## Ir3Ni (Pmmm, #47), (110)-oriented surface, 6.5 Å thick film
HSEsol results
computed bandgap energy: 0.00 eV

## Sn2GeSi2 (P-1, #2), Pb substitutional on Sn (next to 1 Ge, 2 Si and 1 Sn), site fraction 1/12
GGA-PBEsol results
DOS near EF (about ±0.4 eV): 0.109 states/eV per atom

## TiNbCo6 (Fm-3m, #225), Zr substitutional on Ti, site fraction 1/4
GGA-PBEsol results
substitution energy E_sub: 0.44 eV

## Ag2CdI4 (I-42m), neutral Ag vacancy, 35-atom cell, from the pure elements
GGA-PBEsol results
formation enthalpy: 0.86 eV

## In4P3Sb (R3m)
r²SCAN results
computed energy separation between the highest filled and lowest empty states: 0.000 eV

## K2TaNbO6 (Cm, #8), Ti substitutional on Nb, site fraction 1/4
r²SCAN results
remark: doubtful: the moment doesn't fit the electron count, so bands are partly filled on this k-mesh
net spin magnetisation per cell: 0.655 μ_B
largest local spin magnetic moment μ_spin: 0.063 μ_B

## Zr2Ti3NbN6 (P3m1, #156), neutral Nb on the Ti site (site 3 of 3), 48-atom supercell
r²SCAN+D3(BJ)-ATM results
remark: doubtful: the cells may differ in a second way, such as a distortion that only some of them made, so their differences needn't come from the stated change
DOS near EF (about ±0.4 eV): 0.372 states/eV per atom

## NiRh2Al3 (P-3m1, #164), neutral Ni on the Rh site, 36-atom supercell, elemental reference states
GGA-PBEsol results
formation enthalpy: 0.71 eV

## Sc3BiTe2 (I4/mmm, #139), (110)-oriented surface, 11.7 Å thick film
HSE results
WF: 3.45 eV

## NbWRu2Co4 (P4mm, #99)
r²SCAN results
computed bandgap energy: 0.00 eV

## CeTeCl, (001) film, about 8 Å thick, with Se for the outermost Te
HSE12s results
net spin moment: 0.33 μB/atom

## NbN (I41md, #109), (110)-oriented surface, 5.1 Å thick film
r²SCAN results
E_surf: 2.95 J/m2